1. loellingite iron diarsenide: r2SCAN mean electron mass 1.40 electron masses
2. wurtzite beryllium oxide (space group P63mc, No. 186), biaxial ε∥ = +2.4%, (10-10) plane: MACE-MPA-0 (machine-learned potential) lowest optical phonon at the zone centre (negative if imaginary) 299.2 cm⁻¹
3. BaFe2TiO6 (space group R3), +1% uniaxial strain along [0001]: PBEsol (remark: doubtful) mean electron mass 5.02 electron masses
4. hydrogen (H) (space group Cmmm, No. 65), +1.5% shear deformation between [010] and [100]: HSE06@PBE calculated band gap 9.81 eV [measured: unstrained H2 (solid, P63/mmc): band gap 15.0 eV (solid molecular hydrogen)]